With HSE06 at r²SCAN's lattice, we obtain for interstitial H next to interstitial O in diamond cubic Si [Fd-3m] (charge -1, Cs symmetry) a H-Si bond distance at the defect in the 64-site cell with one k-point of 1.644 Å and a shortest O–Si bond length at the defect (64-site supercell, single k-point) of 1.599 Å.